{"formula": "OH-terminated α-cristobalite SiO2(101) bearing 4.9 single Si–OH groups per square nanometer", "case": "C atom (in a molecule with no bond to the surface; bonded to H, 2 C and Hf; one of 8 alike) of intact adsorbed Hf(MeCp)2Me(OMe), coverage 0.61 per nm²", "xc": "HSE06 ΔSCF on r2SCAN+rVV10 geometries", "remark": "not checked against measurements", "core-level C 1s binding-energy shift (relative to C bonded to H, 2 C and Hf in gaseous Hf(MeCp)2Me(OMe), 1.41, 1.42 and 2.50 Å from its heavy neighbours) [eV]": 0.13}